First-principles data

Calculations on the aqueous equilibrium [NiCl(H2O)5]⁺ ⇌ [NiCl(OH)(H2O)4] + H⁺ with LC-ωPBE-D3(BJ)/SMD//B3LYP-D4 with no outer waters and a literature proton hydration energy (remark: the same calculation in ωB97M-V/SMD missed its lab check; the method's mean absolute error on like measurements is 4.1 log units) yield a pKa at 25 °C of 13.9. With ωB97M-V/SMD//B3LYP-D4 with 12 explicit outer waters plus a DLPNO-CCSD(T) correction found without them, we obtain for the aqueous equilibrium [TiO(C3H2O4)(H2O)3] ⇌ [Ti(C3H2O4)(OH)3(H2O)]⁻ + H⁺ (ligand, in any protonation state: malonate) (remark: the same calculation in ωB97M-V/SMD missed its lab check; the method's mean absolute error on like measurements is 1.9 log units) a pKa at 25 °C of 10.3. Calculations on the aqueous-phase deprotonation step [Co(C4H4O6)(H2O)3] → [Co(C4H3O6)(H2O)3]⁻ + H⁺ (ligand, in any protonation state: L-tartrate) with PBE0-D3(BJ)/SMD//B3LYP-D4 with 12 explicit outer waters (remark: the same calculation in ωB97M-V/SMD missed its lab check; the method's mean absolute error on like measurements is 2.2 log units) yield a pKa at 25 °C of 7.7. With LC-ωPBE-D3(BJ)/SMD//B3LYP-D4 with no outer waters and a literature proton hydration energy, we obtain for the acid dissociation NH4⁺ ⇌ NH3 + H⁺ in water (remark: the same calculation in ωB97M-V/SMD missed its lab check; the method's mean absolute error on like measurements is 3.8 log units) a pKa at 25 °C of 9.1. With ωB97M-V/SMD//B3LYP-D4 with no outer waters and a literature proton hydration energy, we obtain for the reaction [Ge(C2H3O2)(OH)4]⁻ + H2O ⇌ [Ge(C2H3O2)(OH)5]²⁻ + H⁺ in aqueous solution (ligand, in any protonation state: acetate) (remark: this method missed its lab check; the method's mean absolute error on like measurements is 4.1 log units) a pKa at 25 °C of 16.8 and a standard Gibbs energy of reaction at 25 °C of 96.0 kJ/mol. Calculations on the aqueous equilibrium [Co(NH3)3(H2O)3]³⁺ ⇌ [Co(NH3)3(OH)(H2O)2]²⁺ + H⁺ with ωB97M-V/SMD//B3LYP-D4 with 12 explicit outer waters plus a DLPNO-CCSD(T) correction found without them (remark: the same calculation in ωB97M-V/SMD missed its lab check; the method's mean absolute error on like measurements is 1.9 log units; a species may have a lower form) yield a pKa at 25 °C of 3.2. With PBE0-D3(BJ)/SMD//B3LYP-D4 with 12 explicit outer waters, we obtain for the dissociation of [TaOCl(OH)3(H2O)]⁻ into [TaOCl(OH)4]²⁻ and H⁺ in water (remark: the same calculation in ωB97M-V/SMD missed its lab check; the method's mean absolute error on like measurements is 2.2 log units) a pKa at 25 °C of 5.1. With PBE0-D3(BJ)/SMD//B3LYP-D4 with no outer waters and a literature proton hydration energy, we obtain for the acid dissociation C3H11N2⁺ ⇌ C3H10N2 + H⁺ in water (ligand, in any protonation state: 1,3-diaminopropane) (remark: the same calculation in ωB97M-V/SMD missed its lab check; the method's mean absolute error on like measurements is 3.8 log units) a pKa at 25 °C of 12.5. With ωB97M-V/SMD//B3LYP-D4 with no outer waters and a literature proton hydration energy, we obtain for the aqueous-phase deprotonation step [Fe(C6H5O7)(H2O)3] → [Fe(C6H5O7)(OH)(H2O)2]⁻ + H⁺ (ligand, in any protonation state: citrate) (remark: this method missed its lab check; the method's mean absolute error on like measurements is 4.1 log units) a pKa at 25 °C of 2.4 and a standard Gibbs energy of reaction at 25 °C of 13.5 kJ/mol. With LC-ωPBE-D3(BJ)/SMD//B3LYP-D4 with no outer waters and a literature proton hydration energy, we obtain for the aqueous-phase deprotonation reaction [Al(C6H5O2)(H2O)4]²⁺ → [Al(C6H4O2)(H2O)4]⁺ + H⁺ (ligand, in any protonation state: catecholate) (remark: the same calculation in ωB97M-V/SMD missed its lab check; the method's mean absolute error on like measurements is 4.1 log units) a pKa at 25 °C of -1.2. With LC-ωPBE-D3(BJ)/SMD//B3LYP-D4 with no outer waters and a literature proton hydration energy, we obtain for the formation of neutral [BiCl2(OH)(H2O)2] from [BiCl2(H2O)6]⁺ in aqueous solution with release of H⁺ and 3 H2O (remark: the same calculation in ωB97M-V/SMD missed its lab check; the method's mean absolute error on like measurements is 4.1 log units) a pKa at 25 °C of -2.5. With ωB97M-V/SMD//B3LYP-D4 with no outer waters and a literature proton hydration energy, we obtain for [Co(C6H4O2)(H2O)4](aq) ⇌ [Co(C6H4O2)(OH)(H2O)]⁻(aq) + 2 H2O + H⁺(aq) (ligand, in any protonation state: catecholate) (remark: this method missed its lab check; the method's mean absolute error on like measurements is 4.1 log units) a pKa at 25 °C of 9.2 and a standard Gibbs energy of reaction at 25 °C of 52.8 kJ/mol. With LC-ωPBE-D3(BJ)/SMD//B3LYP-D4 with no outer waters and a literature proton hydration energy, we obtain for the aqueous equilibrium [Ga(OH)(H2O)5]²⁺ ⇌ [Ga(OH)2(H2O)4]⁺ + H⁺ (remark: the same calculation in ωB97M-V/SMD missed its lab check; the method's mean absolute error on like measurements is 4.1 log units) a pKa at 25 °C of 1.3. With ωB97M-V/SMD//B3LYP-D4 with no outer waters and a literature proton hydration energy, we obtain for the aqueous-phase deprotonation reaction [Ti(OH)(H2O)5]²⁺ → [Ti(OH)2(H2O)4]⁺ + H⁺ (remark: this method missed its lab check; the method's mean absolute error on like measurements is 4.1 log units) a pKa at 25 °C of 2.2 and a standard Gibbs energy of reaction at 25 °C of 12.4 kJ/mol. Calculations on the acid dissociation C3H5N2⁺ ⇌ C3H4N2 + H⁺ in water (ligand, in any protonation state: pyrazole) with DLPNO-CCSD(T)/CBS//B3LYP-D4 plus ωB97M-V/SMD solvation with no outer waters and a literature proton hydration energy (remark: the same calculation in ωB97M-V/SMD missed its lab check; the method's mean absolute error on like measurements is 3.2 log units) yield a pKa at 25 °C of -0.2. With PBE0-D3(BJ)/SMD//B3LYP-D4 with no outer waters and a literature proton hydration energy, we obtain for the acid dissociation [YF3(H2O)4] ⇌ [YF3(OH)(H2O)2]⁻ + H2O + H⁺ in aqueous solution (remark: the same calculation in ωB97M-V/SMD missed its lab check; the method's mean absolute error on like measurements is 4.1 log units) a pKa at 25 °C of 12.0.